DFT results

- N on O's site in a stack of amorphous Al2O3 between TiN(001) electrodes, 2.1 Å from the electrode's outer plane at interface 1, at a site bonded to 3 Al + 1 Ti, 8.6×10¹³ per cm²: HSE06 (remark: one site in one model) Bader electrons gained by the electrode from the defect -0.55, Q_Bader(N) -2.26 e
- C on O's site in a stack of orthorhombic Hf0.5Zr0.5O2 between TiN(111) electrodes with 5.6 more O per nm², 1.4 Å from the electrode's outer plane at interface 1, at a site bonded to 2 Hf + 3 Ti, 6.3×10¹³ per cm²: LAK (remark: one site in one model) Bader electrons gained by the electrode from the defect -0.70, Q_Bader(C) -2.13 e
- F_O substitution in the W(110)/amorphous HfO₂/W(110) sandwich containing 6.2 extra O per nm², 4-fold Hf-coordinated site in a-HfO₂, 9.5 Å from the electrode's outermost plane at interface 1, 8.8×10¹³ cm⁻²: r2SCAN (remark: one site in one model) Bader electrons gained by the electrode from the defect 0.40, Q_Bader(F) -0.81 e, minimum bond length at the F atom (F–Hf bond) 2.2 Å
- an O vacancy in a stack of monoclinic HfO2(010) between TiN(001) electrodes, 4.2 Å from the electrode's outer plane at interface 2, in the monoclinic HfO2, at a site bonded to 3 Hf, 9.4×10¹³ per cm²: HSE06 (remark: one site in one model; includes another atom's leaving its site) Bader electrons gained by the electrode from the defect 1.03, shortest cross-vacancy Hf-Hf distance 3.29 Å
- Si on Hf's site in a stack of amorphous HfO2 between Ti3AlC(001) electrodes, 3.2 Å from the electrode's outer plane at interface 1, in the amorphous HfO2, at a site bonded to 1 Al + 5 O, 7.2×10¹³ per cm²: LAK (remark: one site in one model) Bader electrons gained by the electrode from the defect -0.25, Q_Bader(Si) 3.34 e
- an O vacancy in a stack of amorphous HfO2 between Pt(111) electrodes, 3.7 Å from the electrode's outer plane at interface 2, in the amorphous HfO2, at a site bonded to 4 Hf, 9.9×10¹³ per cm²: LAK (remark: one site in one model; includes another atom's leaving its site; run without spin) Bader electrons gained by the electrode from the defect 0.81
- V_O in TaN(001)/a-HfO₂/TaN(001) with 4.8×10¹⁴ cm⁻² extra O, 3-fold Hf-coordinated site in a-HfO₂, 3.8 Å from the electrode's outermost plane at interface 2, 8.0×10¹³ cm⁻²: HSE06 (remark: one site in one model) Bader electrons gained by the electrode from the defect 0.99, shortest cross-vacancy Hf-Hf distance 3.37 Å
- interstitial O in a stack of amorphous ZrO₂ sandwiched between TiN(001) electrodes, at interface 1, 1.9 Å away from the last atomic plane of the electrode, 8.6×10¹³ cm⁻²: LAK (remark: one site in one model; includes another atom's leaving its site) Bader electrons gained by the electrode from the defect -0.05, Q_Bader(O) -1.32 e
- V_O in TaN(001)/a-Al₂O₃/TaN(001) with 4.8×10¹⁴ cm⁻² extra O, 3-fold Al-coordinated site in a-Al₂O₃, 4.1 Å from the electrode's outermost plane at interface 1, 8.0×10¹³ cm⁻²: HSE06 (remark: one site in one model) Bader electrons gained by the electrode from the defect 0.01, shortest cross-vacancy Al-Al distance 3.07 Å
- C_O substitution in the Mo(110)/amorphous SiO₂/Mo(110) sandwich containing 1.8 extra O per nm², interface #1, 1.4 Å from the electrode's outermost atomic layer, first shell of 2 Mo and 1 Si, 8.9×10¹³/cm²: PBEsol (remark: one site in one model) Bader electrons gained by the electrode from the defect -0.33, Q_Bader(C) -1.71 e
- oxygen vacancy in Ru(0001)/a-HfO₂/Ru(0001) stack, 3-fold Hf-coordinated site in a-HfO₂, 3.3 Å from the electrode's outermost plane at interface 1, 10.5×10¹³ cm⁻²: r2SCAN (remark: one site in one model) Bader electrons gained by the electrode from the defect 0.71, shortest cross-vacancy Hf-Hf distance 3.93 Å
- V_O in TaN(001)/a-SiO₂/TaN(001) with 4.0×10¹⁴ cm⁻² extra O, interface #2, 2.0 Å from the electrode's outermost atomic layer, first shell of 1 Si and 1 Ta, 8.0×10¹³/cm²: LAK (remark: one site in one model) Bader electrons gained by the electrode from the defect 0.26
- B_i in the Mo(110)-electrode/amorphous Al₂O₃/Mo(110)-electrode stack with 6.2 nm⁻² of excess O, at interface 1, 1.2 Å away from the last atomic plane of the electrode, 8.9×10¹³ cm⁻²: r2SCAN (remark: one site in one model) Bader electrons gained by the electrode from the defect 0.26, minimum bond length at the B atom (B–O bond) 1.37 Å, Q_Bader(B) 0.36 e